Relaxed structures from a DFT study of interstitial F at the Ga core of the perfect 60° dislocation in GaAs (F-43m)

They can include metastable forms and reference structures, such as a clean host or a free molecule. Learned potentials proposed many of the starting structures, and made any amorphous part.

The defect in the dipole's cell (As288FGa288, charge +1), relaxed in r2SCAN:
577
Lattice="18.9511 -19.7375 -0.8986 22.6495 19.7375 0.508 0 0 16.0337" pbc="T T T"
As 24.771 -0.431 -0.185
Ga 26.98 0.505 -0.201
As 23.007 -3.707 0.014
Ga 18.333 -2.876 -0.006
Ga 25.316 -2.864 0.018
Ga 23.179 -6.17 0.14
As 16.092 -3.751 0.081
As 20.645 -16.857 0.203
Ga 23.025 -16.021 0.201
As 23.19 -13.554 0.233
Ga 25.555 -12.759 0.25
As 25.607 -10.269 0.229
Ga 20.927 -9.452 0.219
As 20.87 -6.99 0.16
As 27.958 -6.913 0.205
Ga 16.266 -6.193 0.219
As 30.331 -3.422 0.182
Ga 16.112 -16.041 0.254
As 16.272 -13.585 0.322
Ga 18.576 -12.742 0.26
As 18.622 -10.285 0.264
Ga 27.955 -9.43 0.27
Ga 30.3 -5.975 0.269
Ga 14.067 -9.484 0.381
As 14.01 -7.061 0.385
Ga 11.645 -3.015 0.407
As 11.138 -0.642 0.38
As 11.783 -10.294 0.511
Ga 32.877 -2.728 0.473
Ga 9.475 -6.369 0.618
As 40.438 -0.435 0.649
As 7.163 -7.052 0.725
As 9.471 -3.986 0.745
As 33.489 -0.305 0.656
Ga 35.9 0.436 0.656
As 36.452 2.862 0.824
Ga 5.177 -2.853 0.873
Ga 1.205 0.443 1.038
Ga 32.137 3.957 0.996
Ga 34.44 7.036 0.955
As 5.72 -0.437 1.066
Ga 8.14 0.338 1.064
As 8.824 2.749 1.136
As 32.127 6.348 1.063
As 29.891 3.131 1.194
Ga 29.815 10.276 1.165
Ga 11.357 3.459 1.267
As 11.315 6.009 1.251
Ga 13.65 6.931 1.329
Ga 27.556 7.088 1.273
As 13.656 9.451 1.275
As 27.517 9.506 1.275
Ga 16.001 10.276 1.347
As 16.064 12.764 1.344
Ga 25.333 13.591 1.341
As 18.403 6.152 1.415
As 25.306 6.195 1.379
Ga 20.71 6.981 1.416
As 20.669 9.443 1.379
Ga 22.973 10.28 1.356
As 23.031 12.738 1.377
Ga 18.424 13.558 1.389
As 18.626 16.023 1.444
As 25.512 16.043 1.416
As 14.442 -0.537 1.546
As 16.25 2.838 1.471
As 23.203 2.863 1.537
Ga 18.554 3.687 1.506
Ga 25.441 3.75 1.452
Ga 20.999 16.864 1.455
Ga 16.673 0.391 1.674
As 21.34 -0.439 1.772
As 28.258 -0.353 1.812
Ga 23.595 0.42 1.772
As 19.512 -3.714 2.022
Ga 21.792 -2.88 1.989
Ga 30.26 0.906 2.049
As 26.602 -3.651 2.066
Ga 14.928 -2.923 2.066
Ga 28.952 -2.764 2.123
As 17.196 -16.883 2.248
Ga 19.532 -16.022 2.212
Ga 22.039 -12.73 2.237
As 22.093 -10.265 2.226
Ga 24.425 -9.448 2.223
As 17.418 -7.012 2.224
As 24.388 -6.972 2.16
Ga 19.698 -6.17 2.156
Ga 26.718 -6.13 2.186
As 19.709 -13.563 2.258
Ga 15.176 -12.734 2.339
As 29.119 -10.312 2.293
Ga 17.482 -9.461 2.273
As 31.476 -6.88 2.304
As 15.198 -10.298 2.372
Ga 12.87 -6.266 2.406
Ga 33.855 -6.118 2.442
As 12.745 -3.853 2.393
Ga 10.638 -9.525 2.538
As 34.019 -3.634 2.483
As 10.613 -7.126 2.596
Ga 36.453 -2.862 2.551
As 36.973 -0.429 2.653
Ga 39.355 0.418 2.656
Ga 32.574 0.714 2.725
Ga 6.076 -6.207 2.752
Ga 8.464 -3.089 2.789
Ga 35.453 3.781 2.848
As 6.163 -3.776 2.855
As 35.536 6.205 2.941
As 2.291 -0.413 3.031
As 33.165 3.073 2.976
As 9.049 -0.723 3.092
Ga 4.662 0.441 3.066
As 5.208 2.869 3.101
Ga 7.655 3.628 3.133
Ga 30.996 7.107 3.094
As 30.964 9.51 3.149
Ga 28.77 3.904 3.224
As 7.761 6.118 3.16
Ga 10.14 6.898 3.234
As 12.666 2.711 3.311
As 28.713 6.313 3.256
Ga 12.488 10.328 3.258
Ga 26.391 10.311 3.293
As 26.426 12.747 3.333
Ga 13.145 0.243 3.429
Ga 14.986 3.641 3.43
As 14.876 6.127 3.359
As 21.878 6.161 3.43
Ga 17.205 6.967 3.404
Ga 24.158 7.009 3.384
As 17.179 9.443 3.359
As 24.11 9.459 3.358
Ga 19.508 10.262 3.381
As 19.575 12.728 3.39
Ga 21.903 13.563 3.389
As 22.108 16.022 3.447
Ga 24.441 16.892 3.432
As 19.761 2.859 3.54
As 26.599 2.917 3.461
Ga 22.039 3.704 3.523
As 17.886 -0.442 3.729
Ga 20.147 0.412 3.733
As 24.823 -0.427 3.805
Ga 27.051 0.5 3.769
As 23.014 -3.703 4.022
Ga 18.332 -2.876 4.003
Ga 25.326 -2.865 4.03
Ga 23.183 -6.167 4.149
As 16.092 -3.751 4.09
As 20.651 -16.855 4.208
Ga 23.028 -16.02 4.207
As 23.192 -13.553 4.24
As 25.608 -10.268 4.238
Ga 20.929 -9.45 4.228
As 20.874 -6.988 4.169
As 27.959 -6.914 4.215
Ga 16.266 -6.193 4.227
As 30.34 -3.431 4.198
Ga 16.116 -16.039 4.265
As 16.274 -13.583 4.332
Ga 25.556 -12.758 4.257
Ga 18.578 -12.741 4.269
As 18.623 -10.283 4.273
Ga 27.956 -9.432 4.279
Ga 30.304 -5.985 4.279
Ga 14.067 -9.485 4.391
As 14.009 -7.061 4.394
Ga 11.644 -3.016 4.415
As 11.137 -0.642 4.39
As 11.783 -10.295 4.52
Ga 32.885 -2.74 4.482
Ga 9.475 -6.369 4.627
As 40.463 -0.439 4.637
As 7.162 -7.052 4.734
As 33.513 -0.317 4.691
Ga 35.925 0.438 4.673
As 9.471 -3.987 4.753
As 36.455 2.866 4.838
Ga 5.176 -2.852 4.882
Ga 1.22 0.444 5.035
Ga 32.138 3.953 5.019
Ga 34.44 7.035 4.967
As 5.716 -0.436 5.076
Ga 8.137 0.337 5.073
As 8.822 2.749 5.144
As 32.128 6.344 5.077
As 29.901 3.103 5.216
Ga 29.814 10.277 5.176
Ga 11.355 3.458 5.276
As 11.314 6.008 5.26
Ga 13.65 6.929 5.338
Ga 27.564 7.071 5.278
As 13.656 9.449 5.284
As 27.52 9.494 5.28
As 16.069 12.754 5.348
Ga 25.331 13.594 5.35
As 18.401 6.154 5.425
As 25.311 6.185 5.383
Ga 20.708 6.983 5.426
As 20.667 9.445 5.389
Ga 16.003 10.269 5.353
Ga 22.971 10.282 5.367
As 23.029 12.741 5.388
Ga 18.427 13.553 5.394
As 18.636 16.017 5.444
As 25.509 16.046 5.426
As 16.248 2.839 5.48
As 23.214 2.86 5.541
Ga 18.553 3.688 5.516
Ga 25.457 3.739 5.463
Ga 21.008 16.862 5.459
As 14.439 -0.537 5.556
Ga 16.669 0.391 5.685
As 21.358 -0.436 5.77
As 28.281 -0.355 5.815
Ga 23.621 0.418 5.766
As 19.514 -3.712 6.029
Ga 21.795 -2.878 5.996
As 26.608 -3.651 6.078
Ga 14.927 -2.922 6.074
Ga 28.96 -2.767 6.139
Ga 30.292 0.886 6.117
Ga 19.541 -16.019 6.219
Ga 22.043 -12.729 6.245
As 22.095 -10.263 6.235
Ga 24.426 -9.447 6.232
As 17.419 -7.011 6.232
As 24.391 -6.971 6.169
Ga 19.699 -6.168 6.164
Ga 26.721 -6.13 6.197
As 17.21 -16.88 6.254
As 19.713 -13.56 6.266
Ga 15.178 -12.733 6.349
As 29.119 -10.312 6.302
Ga 17.483 -9.46 6.281
As 31.478 -6.883 6.315
As 15.198 -10.297 6.381
Ga 12.869 -6.267 6.415
Ga 33.861 -6.133 6.445
As 12.744 -3.854 6.401
Ga 10.637 -9.526 6.547
As 34.038 -3.655 6.478
As 10.612 -7.127 6.605
Ga 36.474 -2.87 6.554
As 37.052 -0.445 6.628
Ga 39.405 0.418 6.645
Ga 6.075 -6.207 6.761
Ga 8.463 -3.09 6.798
Ga 32.622 0.711 6.763
As 6.162 -3.775 6.863
Ga 35.454 3.783 6.865
As 2.283 -0.41 7.043
As 33.165 3.079 7.002
As 35.537 6.207 6.953
As 9.048 -0.723 7.101
Ga 4.656 0.442 7.077
As 5.207 2.869 7.11
Ga 7.654 3.628 7.142
Ga 30.993 7.107 7.106
As 7.76 6.118 7.168
Ga 10.139 6.898 7.243
As 30.962 9.51 7.158
As 12.665 2.711 7.32
Ga 28.789 3.884 7.271
As 28.716 6.298 7.264
Ga 12.488 10.326 7.267
Ga 26.391 10.309 7.295
As 26.425 12.745 7.338
Ga 13.143 0.243 7.439
Ga 14.985 3.642 7.439
As 14.875 6.127 7.369
As 21.88 6.159 7.436
Ga 17.204 6.968 7.414
Ga 24.162 7.002 7.39
As 17.178 9.445 7.371
As 24.111 9.455 7.364
Ga 19.506 10.264 7.391
As 19.573 12.731 7.401
Ga 21.901 13.566 7.399
Ga 24.438 16.895 7.442
As 19.765 2.859 7.545
As 26.607 2.903 7.47
Ga 22.045 3.701 7.528
As 22.105 16.026 7.46
As 17.893 -0.441 7.734
Ga 20.158 0.411 7.734
As 24.82 -0.432 7.805
Ga 27.053 0.48 7.776
As 23.012 -3.705 8.029
Ga 18.333 -2.876 8.011
Ga 25.324 -2.869 8.041
As 16.092 -3.751 8.097
As 20.649 -16.856 8.219
Ga 23.027 -16.02 8.217
As 23.192 -13.553 8.25
As 25.609 -10.268 8.246
Ga 20.929 -9.45 8.236
As 20.873 -6.988 8.177
As 27.962 -6.912 8.225
Ga 16.266 -6.193 8.235
Ga 23.182 -6.169 8.157
As 30.351 -3.423 8.21
Ga 16.127 -16.035 8.271
As 16.28 -13.581 8.339
Ga 25.556 -12.758 8.266
Ga 18.582 -12.739 8.277
As 18.625 -10.282 8.281
Ga 27.957 -9.43 8.288
Ga 30.308 -5.977 8.29
Ga 14.065 -9.486 8.399
As 14.009 -7.062 8.402
Ga 11.643 -3.015 8.424
As 11.135 -0.642 8.399
As 11.781 -10.298 8.529
Ga 32.923 -2.762 8.479
Ga 9.474 -6.369 8.635
As 33.698 -0.38 8.614
Ga 36.042 0.427 8.646
As 7.162 -7.052 8.742
As 40.45 -0.434 8.662
As 9.47 -3.987 8.762
As 36.475 2.867 8.843
Ga 5.174 -2.852 8.891
Ga 32.094 3.946 9.037
Ga 34.433 7.031 8.977
As 5.713 -0.436 9.085
Ga 8.136 0.338 9.082
Ga 1.211 0.444 9.053
As 32.12 6.339 9.087
As 8.822 2.749 9.153
Ga 29.813 10.277 9.184
As 29.881 3.046 9.265
Ga 11.355 3.459 9.284
As 11.314 6.009 9.269
Ga 13.649 6.931 9.348
Ga 27.561 7.076 9.278
As 13.655 9.452 9.295
As 27.518 9.498 9.283
As 18.403 6.153 9.433
As 25.314 6.178 9.39
Ga 20.71 6.981 9.433
As 20.668 9.444 9.397
Ga 16.001 10.273 9.365
Ga 22.972 10.281 9.374
As 23.029 12.74 9.396
As 16.065 12.759 9.364
Ga 18.424 13.556 9.406
Ga 25.331 13.593 9.357
As 25.508 16.046 9.434
As 16.25 2.838 9.487
As 23.215 2.858 9.547
Ga 18.555 3.688 9.522
Ga 25.463 3.727 9.472
As 18.632 16.021 9.462
Ga 21.004 16.867 9.472
As 14.442 -0.537 9.563
Ga 16.673 0.391 9.691
As 21.359 -0.437 9.776
As 28.267 -0.361 9.804
Ga 23.623 0.415 9.771
As 19.513 -3.712 10.037
Ga 21.794 -2.879 10.003
As 26.598 -3.662 10.086
Ga 14.928 -2.922 10.082
Ga 28.939 -2.754 10.136
Ga 30.395 0.723 10.06
Ga 19.537 -16.021 10.231
As 22.092 -10.266 10.243
Ga 24.423 -9.451 10.24
As 17.419 -7.011 10.24
As 24.386 -6.977 10.177
Ga 19.699 -6.169 10.172
Ga 26.713 -6.135 10.205
As 17.205 -16.883 10.267
As 19.711 -13.562 10.276
Ga 22.041 -12.731 10.254
As 29.118 -10.31 10.312
Ga 17.483 -9.459 10.289
As 31.473 -6.874 10.33
Ga 15.181 -12.732 10.356
As 15.199 -10.296 10.389
Ga 12.87 -6.266 10.423
As 12.745 -3.853 10.409
Ga 33.854 -6.121 10.463
As 34.027 -3.641 10.512
Ga 10.636 -9.525 10.555
As 10.613 -7.126 10.613
Ga 36.462 -2.862 10.57
Ga 32.74 0.672 10.578
As 37.019 -0.436 10.682
Ga 39.38 0.416 10.679
Ga 6.075 -6.207 10.769
Ga 8.463 -3.089 10.806
As 6.162 -3.775 10.871
Ga 35.452 3.783 10.866
As 33.173 3.056 10.984
As 35.542 6.206 10.958
As 9.048 -0.723 11.109
As 2.281 -0.411 11.056
Ga 4.655 0.441 11.087
As 5.206 2.869 11.12
Ga 30.986 7.107 11.113
Ga 7.653 3.628 11.151
Ga 28.77 3.909 11.25
As 7.76 6.119 11.177
As 30.962 9.511 11.167
As 12.666 2.711 11.328
As 28.703 6.317 11.269
Ga 10.139 6.899 11.252
Ga 12.486 10.332 11.278
Ga 26.392 10.308 11.302
As 26.425 12.745 11.346
Ga 13.146 0.243 11.446
Ga 14.987 3.642 11.447
As 14.877 6.127 11.377
As 21.881 6.158 11.443
Ga 17.205 6.969 11.422
Ga 24.163 7.002 11.394
As 17.179 9.446 11.38
As 24.111 9.454 11.371
Ga 19.507 10.264 11.399
As 19.573 12.731 11.411
Ga 21.901 13.566 11.407
As 26.606 2.893 11.482
Ga 22.044 3.7 11.532
As 22.104 16.026 11.47
Ga 24.437 16.894 11.452
As 19.764 2.858 11.552
As 17.893 -0.441 11.741
Ga 20.158 0.41 11.74
As 24.821 -0.427 11.812
Ga 27.07 0.463 11.792
As 23.008 -3.706 12.037
Ga 18.333 -2.876 12.019
Ga 25.317 -2.865 12.045
F 30.35 0.162 12.046
As 16.092 -3.751 12.106
As 20.647 -16.857 12.23
Ga 23.026 -16.021 12.227
Ga 20.927 -9.452 12.245
As 20.871 -6.99 12.185
As 27.958 -6.911 12.234
Ga 16.266 -6.193 12.244
Ga 23.18 -6.17 12.165
As 30.33 -3.405 12.216
Ga 16.113 -16.041 12.28
As 16.275 -13.585 12.348
As 23.191 -13.554 12.259
Ga 25.555 -12.759 12.275
Ga 18.577 -12.742 12.286
As 18.622 -10.285 12.289
As 25.608 -10.269 12.255
Ga 27.955 -9.428 12.297
Ga 30.296 -5.956 12.301
Ga 14.067 -9.485 12.407
As 14.01 -7.061 12.411
Ga 11.644 -3.015 12.432
As 11.137 -0.642 12.406
As 11.783 -10.296 12.536
Ga 32.888 -2.7 12.493
Ga 9.475 -6.369 12.643
As 40.446 -0.436 12.681
As 33.537 -0.293 12.666
Ga 35.921 0.424 12.685
As 7.162 -7.05 12.75
As 9.471 -3.986 12.77
Ga 5.175 -2.852 12.899
As 36.457 2.856 12.851
Ga 32.121 3.937 13.031
Ga 34.438 7.034 12.981
As 5.714 -0.436 13.094
Ga 8.136 0.338 13.09
Ga 1.208 0.443 13.066
As 32.129 6.334 13.085
As 8.822 2.749 13.161
Ga 29.813 10.278 13.192
As 29.865 3.158 13.259
Ga 11.356 3.459 13.292
As 11.314 6.009 13.277
Ga 27.558 7.083 13.288
As 13.656 9.452 13.302
As 27.517 9.502 13.295
As 18.404 6.153 13.441
As 25.31 6.183 13.398
Ga 13.65 6.931 13.356
Ga 20.711 6.981 13.44
As 20.669 9.444 13.405
Ga 16.001 10.275 13.374
Ga 22.973 10.281 13.381
As 23.029 12.74 13.403
As 16.064 12.762 13.374
Ga 18.424 13.559 13.416
Ga 25.332 13.592 13.365
As 25.509 16.045 13.442
As 16.251 2.838 13.495
Ga 18.556 3.687 13.53
Ga 25.452 3.732 13.466
As 18.628 16.023 13.474
Ga 21 16.865 13.483
As 14.443 -0.537 13.571
As 23.208 2.858 13.556
Ga 16.674 0.391 13.699
As 21.356 -0.438 13.786
Ga 23.619 0.416 13.775
Ga 30.237 0.828 13.849
As 28.16 -0.345 13.923
As 19.512 -3.713 14.046
Ga 21.792 -2.88 14.012
As 26.594 -3.657 14.092
Ga 14.928 -2.922 14.091
Ga 28.929 -2.727 14.145
Ga 19.532 -16.022 14.238
Ga 24.422 -9.45 14.248
As 17.417 -7.013 14.249
As 24.384 -6.976 14.186
Ga 19.698 -6.17 14.181
Ga 26.711 -6.131 14.211
As 17.198 -16.884 14.274
As 19.709 -13.563 14.284
Ga 22.039 -12.732 14.262
As 22.091 -10.267 14.252
As 29.118 -10.31 14.319
Ga 17.481 -9.462 14.297
As 31.474 -6.875 14.33
Ga 15.174 -12.737 14.364
As 15.197 -10.3 14.397
Ga 12.87 -6.266 14.431
As 12.745 -3.853 14.417
Ga 33.852 -6.11 14.468
As 34.013 -3.627 14.508
Ga 10.637 -9.525 14.562
As 10.613 -7.126 14.621
Ga 36.449 -2.86 14.58
As 36.985 -0.431 14.687
Ga 39.358 0.417 14.687
Ga 32.496 0.696 14.71
Ga 6.076 -6.207 14.778
Ga 8.464 -3.089 14.814
As 6.163 -3.775 14.879
Ga 35.44 3.773 14.869
As 33.158 3.047 15.001
As 35.534 6.199 14.965
As 9.051 -0.723 15.116
As 2.282 -0.412 15.065
Ga 4.656 0.441 15.096
As 5.206 2.869 15.128
Ga 30.992 7.103 15.112
Ga 7.654 3.628 15.16
As 7.76 6.119 15.186
As 30.964 9.508 15.172
As 12.667 2.711 15.336
Ga 28.748 3.93 15.253
As 28.7 6.333 15.288
Ga 10.14 6.899 15.26
Ga 12.487 10.332 15.284
Ga 26.392 10.309 15.314
As 14.877 6.127 15.384
Ga 17.205 6.968 15.43
Ga 24.161 7.004 15.402
As 17.179 9.446 15.388
As 24.111 9.456 15.38
Ga 19.508 10.264 15.407
As 19.574 12.731 15.418
As 26.426 12.745 15.355
Ga 21.902 13.565 15.416
Ga 13.147 0.243 15.454
As 26.583 2.925 15.497
Ga 14.987 3.642 15.455
Ga 22.041 3.701 15.543
As 21.88 6.158 15.452
As 22.104 16.024 15.478
Ga 24.438 16.893 15.46
As 19.763 2.858 15.562
As 17.892 -0.442 15.751
Ga 20.157 0.411 15.751
